First-principles data

- orthorhombic HfFe4Si2 [Pnnm]: r²SCAN mean Hf Bader volume 13.5 Å^3, mean Fe Bader volume 11.9 Å^3, mean Si Bader volume 14.9 Å^3
- monoclinic YTaS4 [C2/c]: r²SCAN+rVV10 stiffness coefficient c11 119 GPa, stiffness coefficient c12 19.4 GPa, stiffness coefficient c13 43.2 GPa, stiffness coefficient c22 16.2 GPa, stiffness coefficient c23 2.7 GPa, stiffness coefficient c33 111 GPa
- Hf2MnGa [P4/mmm]: r²SCAN electron occupation of the 5d subshell per hafnium atom 3.1, Hf 5d-band center vs. EF (occupied states) -2.58 eV, electron occupation of the 3d subshell per manganese atom 5.9, Mn 3d-band center vs. EF (occupied states) -1.76 eV, electron occupation of the 4s subshell per gallium atom 1.1, Ga 4s-band center vs. EF (occupied states) -7.46 eV
- triclinic C12H11NO6 [P-1]: r²SCAN+rVV10 EFG Vzz (N) -2.54 ×10²¹ V/m², asymmetry parameter η of the N EFG tensor 0.12, magnitude of CQ(N) 1.26 MHz, position of the highest-frequency peak in the nitrogen NQR spectrum 0.979 MHz
- orthorhombic Pd5GaAl2 [Pbam]: r²SCAN resistivity × MFP, worst axis 20.6 ×10⁻¹⁶ Ω m²
- Sb8Te9 [R-3m]: r²SCAN+rVV10 K/μ 1.57, longitudinal sound velocity 3.09 km s⁻¹, shear-wave speed cs 1.81 km s⁻¹, vm 2.01 km s⁻¹, T_Debye 187 K, lower limit of lattice thermal conductivity 0.37 W m-1 K-1
- Sr2AuGa4Al3 [P-4m2]: r²SCAN theoretical band gap with SOC 0.00 eV
- monoclinic copper selenite [P21/c]: r²SCAN+U theoretical energy band gap 2.08 eV [measured: CuSeO3 (phase not stated): band gap = 3.9 eV]